Computed values

Crystal & Symmetry & observed & Functional & Remark & Result \\
\hline
wurtzite beryllium oxide & - & highest zone-centre phonon 1097 cm⁻¹ (bromellite, Raman) & revPBE & without LO-TO splitting & highest optical phonon frequency at Γ 847 1/cm \\
SbF3 & Ama2 & formation enthalpy -217.2 kcal/mol (298 K) & HSE06+D3 & - & ΔH$_f$ -2.4 eV/atom \\